First-principles data

At the r2SCAN+rVV10 level, orthorhombic Pt3Cs2Se4 (Fmmm, orthorhombic) shows a modulus of rigidity of 11 GPa and a Young's modulus of 28 GPa.
According to DFT (r2SCAN), tetragonal MgGeN2 (I-42d, tetragonal) has a magnetic moment per atom of 0.0 Bohr magnetons per atom.